Within GW (G₀W₀@PBEsol), ordered Sn0.25Ge0.75Se in Pm is found to have a theoretical smallest direct gap of 1.109 eV.
Within PET-MAD-S 1.6 (machine-learned potential), the barium zirconium titanium oxide Ba2ZrTiO6 in P4/mmm is found to have a volume of 13.8 Å³/atom.
Within PBE, intermetallic YCo4Ni2Ga6 in Immm is found to have a magnetic moment of 0.00 μB/atom.
Within MACE-MPA-0 (machine-learned potential), the yttrium cobalt aluminum silicide YCo3AlSi in P6/mmm is found to have a bulk modulus of 139 GPa.
Within PBEsol, HfNiSi in F-43m (remark: without LO-TO splitting) is found to have a highest zone-center phonon of 307 cm-1.
When In0.5Ga0.5As (alloy, F-43m) is measured, the band gap is 0.72 eV (polycrystal, 300 K, direct, n = 5e16 to 2.5e18 cm-3, photoconductivity). Within HSE06+D3(BJ), CuAu-type In0.5Ga0.5As is found to have a theoretical smallest direct gap of 0.393 eV.
ordered Cd0.5Zn0.5Te in R-3m was studied in r2SCAN, where its formation energy equals -0.30 eV/atom.
Within r2SCAN, ordered Nb0.75Ta0.25O2 in Cmmm is found to have a formation energy of -2.83 eV/atom.
Within PBEsol+D3, the calcium iodide CaI2 in P63mc is found to have a volume of 38.0 Å³/atom.
Within PBEsol, ordered Hf0.25Zr0.75O2 in I-42m ([110] axis strained uniaxially by -1%) is found to have a lattice constant a of 5.053 Å, a lattice constant c of 10.35 Å, a density of 7.295 g/cm³, a mean distance to the nearest neighbour of 2.068 Å, a shortest distance from O to its first shell of neighbours of 2.061 Å and a longest distance from O to its first shell of neighbours of 2.080 Å.
Within PET-OMat-S (machine-learned potential), the lanthanum scandium iron oxide LaSc2FeO6 in R3 is found to have a lowest optical phonon at the zone centre (negative if imaginary) of 105.7 cm⁻¹.
Within PBE, intermetallic In2AgZn in Fm-3m (at the lattice parameters of Mg2AgZn) is found to have a mean distance to the nearest neighbour of 2.875 Å and a mean distance from the In site to its 8 nearest neighbours of 2.875 Å.
the strontium hafnium tin oxide Sr2HfSnO6 in C2/m (+2% (001) biaxial strain) was studied in PBE, where its lattice constant a equals 10.22 Å, its lattice constant b equals 5.918 Å, its lattice constant c equals 5.803 Å, its density equals 6.679 g/cm³, its mean distance to the nearest neighbour equals 2.184 Å and its shortest distance from Hf to its first shell of neighbours equals 2.093 Å.
ordered Sn0.5Ge0.5S in Pmn21 was studied in LDA, where its lowest optical phonon at the zone centre (negative if imaginary) equals 48.14 cm⁻¹.
Within LDA, PdNiSi2 in P21/m is found to have a formation energy of -0.58 eV/atom.
Within LDA, the hafnium zirconium nitride HfZr2N3 in P-3m1 is found to have a density of states within about 0.2 eV of the Fermi level of 0.315 states/eV per atom.
In the lab, unstrained SiC (4H, P63mc) shows a hole mass of 1 m_e (density-of-states). Within GFN1-xTB (tight binding), 4H-SiC in P63mc ((0001) in-plane biaxial strain of +3%, no out-of-plane cell relaxation) is found to have a hole mass (harmonic mean over directions) of 0.765 m_e, an energy relative to the unstrained cell of 31.00 meV/atom and a mean in-plane stress, positive in tension of 13.74 GPa.
Pt4GeSi3 in Pm (-0.5% uniaxial strain along [010]) was studied in PBE, where its density of states within about 0.2 eV of the Fermi level equals 0.247 states/eV per atom, its energy relative to the unstrained cell equals 0.151 meV/atom and its uniaxial stress, positive in tension equals -0.591 GPa.
the zirconium platinum silicide ZrPtSi in F-43m was studied in HSE06, where its theoretical smallest direct gap equals 2.608 eV.
Within AM05, intermetallic HfCo2 in Fd-3m is found to have a density of states within about 0.2 eV of the Fermi level of 1.357 states/eV per atom and a largest spin moment on one atom of 0.000 μB.
the thallium aluminum phosphide TlAl2P3 in I-4m2 was studied in PBE (remark: doubtful), where its mean electronic relative permittivity equals 10.93 and its long-wavelength refractive index (mean over directions) equals 3.306.
the lithium tantalum niobium selenide Li2TaNbSe6 in R3 was studied in PBE (remark: doubtful: it includes the strain energy of another functional's geometry), where its formation energy equals -0.77 eV/atom.
Experimentally, GeTe (R3m) has a highest zone-centre phonon of 122 cm⁻¹ (rhombohedral, A1 mode, Raman). alpha-GeTe was studied in r2SCAN+rVV10 (remark: without LO-TO splitting), where its highest zone-center phonon equals 148 cm-1.
ordered MoS1.5Se0.5 in P3m1 ([1-100] axis strained uniaxially by +1.2%) was studied in PBE+D3(BJ), where its volume equals 18.0 Å³/atom.
the niobium molybdenum nitride NbMoN2 in P-3m1 ([0001] axis strained uniaxially by -4.5%) was studied in LDA, where its theoretical band gap equals 0.00 eV.
Within LDA, In5P2As2Sb in I-4m2 is found to have a formation energy of -0.16 eV/atom.
Within PBE, NaCl-type ScBi is found to have a volume of 27.5 Å³/atom.
VNbCB in R3m was studied in PET-MAD-S 1.6 (machine-learned potential), where its volume equals 10.6 Å³/atom.
Au in Im-3m was studied in r2SCAN+rVV10, where its mean Fermi velocity equals 14.70 10⁵ m/s, its elastic constant C11 equals 153.4 GPa, its elastic constant C12 equals 163.2 GPa and its elastic constant C44 equals 60.44 GPa.
Within r2SCAN, Sc2AlN3 in Immm (+1% biaxial strain in the (001) plane, other dimensions held) is found to have a mean distance to the nearest neighbour of 2.141 Å, a shortest distance from Sc to its first shell of neighbours of 2.176 Å and a longest distance from Sc to its first shell of neighbours of 2.256 Å.
the strontium hafnium niobium oxide Sr2HfNbO6 in I4/m was studied in SevenNet-0 (machine-learned potential), where its volume equals 13.7 Å³/atom.
In experiments on Ni (Fm-3m), the Debye temperature is 440 K (calorimetric, fit at T near theta/2). Within LDA, fcc Ni is found to have an elastic Debye temperature of 528.9 K.